DFT (r2SCAN) run on CsC2O2 (space group C2/m), -1.2% uniaxial strain along [010] finished: longest center-to-vertex distance in the Cs coordination polyhedron = 3.181 Å, average transverse strain = 0.553 %
hybrid DFT (HSE06) run on Cs3CuF6 (space group P-1), at p = 2 GPa finished: longest center-to-vertex distance in the Cs coordination polyhedron = 3.311 Å, relative change in volume ΔV/V0 = -5.367 %
DFT (r2SCAN) run on CsH2I (space group Pmmn), (001) plane strained biaxially by +0.8% finished: longest center-to-vertex distance in the Cs coordination polyhedron = 4.206 Å, lattice strain perpendicular to the (001) planes = -0.617 %
DFT (r2SCAN) run on Cs4Cu3Ag (space group Pmm2) finished: longest center-to-vertex distance in the Cs coordination polyhedron = 4.015 Å
DFT (r2SCAN) run on CsAuZnSe2 (space group Cmme) finished: longest center-to-vertex distance in the Cs coordination polyhedron = 3.809 Å
DFT (r2SCAN) run on CsRbLi2I4 (space group Imm2) finished: longest center-to-vertex distance in the Cs coordination polyhedron = 4.802 Å
DFT (r2SCAN) run on CsRb2MgBr5 (space group Immm), (100) plane strained biaxially by +1.5% finished: longest center-to-vertex distance in the Cs coordination polyhedron = 4.030 Å, lattice strain perpendicular to the (100) planes = -0.781 %
DFT (r2SCAN) run on Cs3RbLi2P2 (space group Pm), -1.5% uniaxial strain along [100] finished: longest center-to-vertex distance in the Cs coordination polyhedron = 4.598 Å, average transverse strain = 0.594 %
DFT (r2SCAN) run on Cs2Pd2PtSe4 (space group Fmmm) finished: longest center-to-vertex distance in the Cs coordination polyhedron = 4.353 Å
DFT (r2SCAN) run on CsAlSeS (space group Ama2) finished: longest center-to-vertex distance in the Cs coordination polyhedron = 4.365 Å
hybrid DFT (HSE06) run on black orthorhombic CsPbI3, ε_[100] = -0.8%, uniaxial finished: longest center-to-vertex distance in the Cs coordination polyhedron = 4.412 Å
DFT (r2SCAN) run on ordered Cs0.2K0.8H (space group C2/m), (001) plane strained biaxially by -0.5% finished: longest center-to-vertex distance in the Cs coordination polyhedron = 3.068 Å, lattice strain perpendicular to the (001) planes = 0.262 %
DFT-PBEsol run on Cs2Bi2O5 (space group P1), ε_[100] = -1.5%, uniaxial (remark: doubtful) finished: longest center-to-vertex distance in the Cs coordination polyhedron = 3.628 Å
DFT (r2SCAN) run on CsRbK2I4 (space group P2/m), at p = 4 GPa finished: longest center-to-vertex distance in the Cs coordination polyhedron = 3.571 Å, relative change in volume ΔV/V0 = -19.11 %
DFT (r2SCAN) run on CsH2N (space group Cm), -1% biaxial strain in the (100) plane finished: longest center-to-vertex distance in the Cs coordination polyhedron = 3.533 Å, lattice strain perpendicular to the (100) planes = 1.209 %
DFT (r2SCAN) run on Cs2SnBrCl3I2 (space group Fmm2), (100) plane strained biaxially by +1% finished: longest center-to-vertex distance in the Cs coordination polyhedron = 4.067 Å, lattice strain perpendicular to the (100) planes = -1.315 %
DFT (r2SCAN) run on CsRbLi2Zn2O4 (space group C222), ε_[001] = +2%, uniaxial finished: longest center-to-vertex distance in the Cs coordination polyhedron = 3.826 Å, average transverse strain = -0.421 %